Simulation summary

| Crystal | Space group | Case | Method | Result | measured |
|---|---|---|---|---|---|
| β-B₄O₇Sn | - | - | a fit to the RPA's screening (on r2SCAN's bands) | inverse screening length 1.48 Å⁻¹ | - |
| STa | P6₃/mmc, no. 194 | - | r2SCAN+rVV10 | elastic shear modulus 105 GPa; Young's modulus E 272 GPa | - |
| GaNbTi | P6₃/mmc, no. 194 | - | DFT (r2SCAN) | magnetic moment 0.00 μB/atom | - |
| LN-type O₃SnZn | - | - | an optimally tuned hybrid with spin-orbit coupling | calculated band gap 3.79 eV | band gap = 3.4 eV |
| MnNi₄ | I4/m, no. 87 | interstitial Si atom | DFT (r2SCAN) | V(host + one Si atom) − V(host) 18.4 Å^3; change in total cell magnetisation on addition of one silicon atom -1.11 μB | - |
| Al₃₁As₂₄MoSb₈ | Cm, no. 8 | - | HSEsol | mean atomic volume 24.1 Å3/atom | - |
| BeN₄Si₂Zn | I4̄, no. 82 | - | DFT (r2SCAN) | magnetic moment 0.00 μB/atom | - |
| orthorhombic LiMgN | - | - | r2SCAN+rVV10 | crystal density 2.44 g/cm^3; ΔE vs. competing phases -63 meV atom⁻¹; cohesion energy 3.55 eV per atom | LiMgN (antifluorite type): density = 2.41 g/cm³ |
| AgSn₂Te₃ | Immm, no. 71 | (1 1 2)-oriented surface | r2SCAN+rVV10 | work function φ 4.74 eV | - |
| Be2Si2As3P | C2 | - | DFT (r2SCAN) | crystal density 3.73 g/cm^3; ΔE vs. competing phases 4 meV atom⁻¹; cohesion energy 3.95 eV per atom | - |
| Cu₈Li₃Y | R3m, no. 160 | - | DFT (r2SCAN) | mean atomic volume 14.1 Å3/atom | - |
| Mg15TaSi16O48 | Cm | - | DFT (r2SCAN) | mean atomic volume 8.3 Å3/atom | - |